Calculated properties

gaseous AlH(NMe2) (name: (dimethylamido)hydridoaluminium) was studied in CCSD(T)//ωB97X-D3(BJ) (remark: not checked against measurements), where its vertical ionization potential equals 7.52 eV, its adiabatic ionization energy equals 6.66 eV, its VEA equals 0.72 eV, its electron affinity (adiabatic) equals 1.10 eV and its anion vertical detachment energy equals 1.36 eV.
Within PBE0-D3(BJ)//ωB97X-D3(BJ), gaseous CdH2 (name: cadmium dihydride) (remark: not checked against measurements) is found to have a vertical ionization potential of 10.27 eV and an adiabatic ionization energy of 10.00 eV.
gaseous AuCl (name: gold monochloride) was studied in ωB97M-V//ωB97X-D3(BJ) (remark: not checked against measurements; includes a large, rough spin-orbit shift), where its vertical ionization potential equals 10.28 eV and its adiabatic ionization energy equals 10.28 eV.
gaseous W(OH)2 (name: dihydroxotungsten) was studied in r²SCAN-D4//ωB97X-D3(BJ) (remark: not checked against measurements; a ground state's spin is unsure), where its vertical ionization potential equals 6.63 eV, its adiabatic ionization energy equals 6.60 eV and its electron affinity (adiabatic) equals 0.53 eV.